Simulation summary

At the mBEEF level, neutral interstitial mercury in triclinic Hg6CdTe7 (P1, no. 1) (28 atoms/cell) shows a calculated gap between filled and empty levels of 0.055 eV. At the DFT-HSE06 level, bismuth incorporated on the tellurium sublattice (site 4 of 4) in trigonal Zn2SeTe (P3m1, no. 156) (1 in every 12 substituted) shows a calculated gap between filled and empty levels of 0.000 eV. According to MS-B86bl, scandium incorporated on the strontium sublattice (7-fold site) in rhombohedral Pb2HgSr4 (R-3m, no. 166) (1 in every 16 substituted) (remark: doubtful: the moment doesn't fit the electron count, so bands are partly filled on this k-mesh) has a calculated gap between filled and empty levels of 0.000 eV. At the DD-RSH-CAM level, a neutral gallium-site vacancy (site 2 of 6) in monoclinic Al2Ga6N5P3 (Pm, no. 6) (32 atoms/cell) (remark: doubtful) shows a calculated gap between filled and empty levels of 0.000 eV and a net spin moment of the cell of 1 μB. At the DFT-HSE06 level, phosphorus incorporated on the sulfur sublattice in monoclinic AuLiS2 (C2/m, no. 12) (P doping level: 12.5%) shows a calculated gap between filled and empty levels of 0.000 eV. At the r²SCAN+rVV10 level, germanium incorporated on the indium sublattice (site 1 of 4) in monoclinic Ga2In2P3As (Pm, no. 6) (1 in every 8 substituted) shows a calculated gap between filled and empty levels of 0.000 eV. At the Hartree-Fock level, bismuth incorporated on the copper sublattice in delafossite CuScO2 (R-3m, no. 166) (1 in every 7 substituted) shows a calculated gap between filled and empty levels of 7.963 eV. According to PBE0, O substituting for F in ZnReF6 (R-3) (16.7% O) has a calculated gap between filled and empty levels of 2.700 eV, a net spin moment of the cell of 2 μB and a largest spin moment on one atom of 0.810 μB. According to MS0, a neutral arsenic-site vacancy (4-fold site) in tetragonal Zn4CsAs3 (P4/mmm, no. 123) (32 atoms/cell) has a calculated gap between filled and empty levels of 0.000 eV. At the M06-SX level, a neutral hydrogen-site vacancy in orthorhombic NaHF2 (Pnnm, no. 58) (32 atoms/cell) shows a calculated gap between filled and empty levels of 5.096 eV, a net spin moment of the cell of 1 μB and a largest spin moment on one atom of 0.473 μB. According to DFT-HSE06, neutral antimony on the indium site (site 3 of 3) in orthorhombic AlIn3PSb3 (Pmm2, no. 25) (32 atoms/cell) has a calculated gap between filled and empty levels of 0.000 eV. At the DFT (LDA) level, arsenic incorporated on the tellurium sublattice (site 2 of 2) in monoclinic SnPb4Se2Te3 (C2/m, no. 12) (1 in every 9 substituted) shows a calculated gap between filled and empty levels of 0.000 eV. According to DFT-HSE06, tellurium incorporated on the antimony sublattice (site 1 of 3) in monoclinic Al2GaSb3 (Cc, no. 9) (Te doping level: 4.17%) has a calculated gap between filled and empty levels of 0.000 eV. At the DFT-HSE06 level, phosphorus incorporated on the selenium sublattice (site 2 of 2) in monoclinic Pb7S4Se3 (C2/m, no. 12) (1 in every 9 substituted) shows a calculated gap between filled and empty levels of 0.000 eV. At the DFT-HSE06 level, neutral aluminum on the arsenic site (site 1 of 8) in monoclinic Al3GaAs4 (Cm, no. 8) (32 atoms/cell) shows a calculated gap between filled and empty levels of 0.000 eV. At the DFT-PBEsol level, chlorine incorporated on the oxygen sublattice (3-fold site) in orthorhombic Nb2Ti2SrO6 (Cmmm, no. 65) (1 in every 18 substituted) shows a calculated gap between filled and empty levels of 0.000 eV. At the PBEsol+D3(BJ) level, trigonal In8Te4Se3S (P3m1, no. 156) shows a calculated gap between filled and empty levels of 0.029 eV. At the DFT (LDA) level, bismuth incorporated on the sulfur sublattice in braggite Pt3PdS4 (1 in every 16 substituted) shows a calculated gap between filled and empty levels of 0.000 eV. At the DD-r²SCANH level, neutral interstitial gallium in orthorhombic Ga2SrB2O7 (Cmcm, no. 63) (48 atoms/cell) shows a calculated gap between filled and empty levels of 2.982 eV, a net spin moment of the cell of 1 μB and a largest spin moment on one atom of 0.280 μB. According to r²SCAN+D3(BJ), silicon incorporated on the gallium sublattice (site 3 of 4) in monoclinic Al3Ga4N5P2 (Cm, no. 8) (1 in every 8 substituted) has a calculated gap between filled and empty levels of 0.000 eV. According to MN15, cadmium incorporated on the mercury sublattice in triclinic HgCuF5 (P-1, no. 2) (1 in every 4 substituted) has a calculated gap between filled and empty levels of 3.551 eV, a net spin moment of the cell of 0.000 μB and a largest spin moment on one atom of 1.122 μB. At the DFT-PBEsol level, neutral mercury on the sulfur site (next to 3 Hg and 1 Zn) in monoclinic Zn2HgSSe2 (Pm, no. 6) (24 atoms/cell) (remark: doubtful) shows a calculated gap between filled and empty levels of 0.000 eV. According to DD-r²SCANH, a neutral oxygen-site vacancy (site 2 of 4) in Q-phase NbNaO3 (40 atoms/cell) has a calculated gap between filled and empty levels of 0.000 eV and a largest spin moment on one atom of 0.000 μB. At the rVV10 level, a neutral Ti interstitial in TiBr2 (C2/m) (36-atom cell) (remark: doubtful) shows a calculated gap between filled and empty levels of 0.000 eV.